DFT results

We ran r²SCAN on r²SCAN+rVV10 geometries on a free-standing (100) film of 6 cation layers cut from antipolar orthorhombic (Pbca) HfO2 (indexed on a 10.0 × 5.2 × 5.0 Å cell, with 1 × (O replaced by NH) on each face per 26 Å² cell) (remark: not checked against measurements) and found that its surface energy (mean of both faces, relative to the crystal and free NH3 and H2O at 0 K) is 2.80 J/m2, its energy relative to the bulk monoclinic (P21/c) phase and free NH3 and H2O at 0 K is 809.4 meV per cation, its energy of the crystal that it was cut from relative to the bulk monoclinic (P21/c) phase is 44.1 meV per cation and its energy change from the bare film (per O replaced by NH, taking up NH3 and giving off H2O, negative if favorable) is 1.125 eV.
When a free-standing ZrO2 slab (parent phase: monoclinic P21/c, orientation: (-111), cation layers: 5) (with 4 adsorbed H2O per face in a 44 Å² surface unit cell) is calculated with one-shot HSE06 on r²SCAN+rVV10 orbitals and geometries (remark: the same calculation in r2SCAN+rVV10 missed its lab check), the surface energy (mean of both faces, relative to the crystal and free H2O at 0 K) is -0.30 J/m2 and the energy change from the bare film (per H2O taken up, negative if favorable) is -0.929 eV.
When a free-standing Hf0.5Zr0.5O2 slab (parent phase: monoclinic P21/c, orientation: (110), cation layers: 8) (ordering: alternating Hf/Zr planes, surface substitution: O → 2 F, substitutions per face per cell: 1, cell area: 38 Å²) is calculated with one-shot HSE06 on r²SCAN+rVV10 orbitals and geometries (remark: not checked against measurements), the surface energy (mean of both faces, relative to the crystal and free HF and H2O at 0 K) is 0.30 J/m2, the energy relative to the bulk monoclinic (P21/c) phase and free HF and H2O at 0 K is 89.2 meV per cation, the energy of the crystal that it was cut from relative to the bulk monoclinic (P21/c) phase is 0.1 meV per cation, the energy change from the bare film (per O replaced by 2 F, taking up HF and giving off H2O, negative if favorable) is -2.728 eV and the change in ionisation energy from the bare film (from the bulk band edge, mean of both faces) is 2.26 eV.